Simulation summary

Compound & Space group & System & Method & Result \\
\hline
orthorhombic WReSe4 & No. 59 & sheet, 3-layer & r2SCAN+D3(BJ) & average nearest-neighbor distance 2.504 angstrom; z_max − z_min of the atomic positions 16.65 angstrom; average spacing between neighboring layers 6.558 angstrom \\
CsTaSBr4 & C2 & (100) surface, 5.6 Å film & DFT-PBEsol & average nearest-neighbor distance 2.591 angstrom; slab thickness between the outermost nuclei 3.531 angstrom; minimum distance between any two atoms 2.174 angstrom \\
tetragonal VPt8 & No. 139 & (110) surface plane, t_film = 5.9 Å & DFT (r2SCAN) & average nearest-neighbor distance 2.668 angstrom; slab thickness between the outermost nuclei 3.790 angstrom; minimum distance between any two atoms 2.666 angstrom \\
monoclinic RuPS & No. 14 & (100) surface plane, t_film = 5.3 Å & hybrid DFT (HSE06) & average nearest-neighbor distance 2.197 angstrom; slab thickness between the outermost nuclei 3.340 angstrom; minimum distance between any two atoms 2.185 angstrom \\
hexagonal Hf3PtCu2Zn3 & No. 189 & (10-10) surface plane, t_film = 11.8 Å & DFT (r2SCAN) & average nearest-neighbor distance 2.562 angstrom; slab thickness between the outermost nuclei 10.38 angstrom; minimum distance between any two atoms 2.466 angstrom \\
orthorhombic NbFe4B2 & No. 65 & (100) surface plane, t_film = 6.7 Å & DFT-PBEsol & average nearest-neighbor distance 2.042 angstrom; slab thickness between the outermost nuclei 5.342 angstrom; minimum distance between any two atoms 1.697 angstrom \\
Li2PtBr6 & P-31m & sheet, 2 layers & HSE06+D3 & average nearest-neighbor distance 2.519 angstrom; z_max − z_min of the atomic positions 9.330 angstrom; average spacing between neighboring layers 6.447 angstrom \\
tetragonal Ta3VW2 & No. 123 & (110) surface plane, t_film = 4.5 Å & DFT (r2SCAN) & average nearest-neighbor distance 2.595 angstrom; slab thickness between the outermost nuclei 2.166 angstrom; minimum distance between any two atoms 2.541 angstrom \\
orthorhombic Ir3Zn & No. 44 & (100) surface plane, t_film = 4.1 Å & DFT-PBEsol & average nearest-neighbor distance 2.484 angstrom; slab thickness between the outermost nuclei 2.789 angstrom; minimum distance between any two atoms 2.439 angstrom \\
tetragonal Hf5Mn4Ru & No. 123 & (110) surface plane, t_film = 4.4 Å & DFT (r2SCAN) & average nearest-neighbor distance 2.632 angstrom; slab thickness between the outermost nuclei 2.643 angstrom; minimum distance between any two atoms 2.608 angstrom \\
monoclinic AuAsTe & No. 14 & (110) surface plane, t_film = 8.4 Å & DFT-PBEsol & average nearest-neighbor distance 2.552 angstrom; slab thickness between the outermost nuclei 7.730 angstrom; minimum distance between any two atoms 2.483 angstrom \\
Ca3TaN3 & Cmcm & (001) surface, 5.1 Å film & hybrid DFT (HSE06) & average nearest-neighbor distance 2.148 angstrom; slab thickness between the outermost nuclei 2.574 angstrom; minimum distance between any two atoms 1.932 angstrom \\
MgTaIrZn & F-43m & (110) surface, 4.4 Å film & DFT (r2SCAN) & average nearest-neighbor distance 2.593 angstrom; slab thickness between the outermost nuclei 2.929 angstrom; minimum distance between any two atoms 2.538 angstrom \\
SbAlTe3 & P-1 & (100) surface, 8.1 Å film & DFT (r2SCAN) & average nearest-neighbor distance 2.676 angstrom; slab thickness between the outermost nuclei 6.629 angstrom; minimum distance between any two atoms 2.563 angstrom \\
cubic NbW2Mo & No. 225 & (110) surface plane, t_film = 4.5 Å & DFT (r2SCAN) & average nearest-neighbor distance 2.607 angstrom; slab thickness between the outermost nuclei 2.432 angstrom; minimum distance between any two atoms 2.580 angstrom \\
rhombohedral CoPt4 & No. 166 & (10-11) surface plane, t_film = 4.7 Å & DFT-PBEsol & average nearest-neighbor distance 2.516 angstrom; slab thickness between the outermost nuclei 3.339 angstrom; minimum distance between any two atoms 2.458 angstrom \\